First-principles data

CH₃N(CH₃)CHO_ads on copper (111); rev-vdW-DF2; shortest adsorbate-to-substrate O–Cu bond distance 2.13 angstrom; longest C–N bond in the adsorbed species 1.46 angstrom; intramolecular C–O bond length of the adsorbed species 1.25 angstrom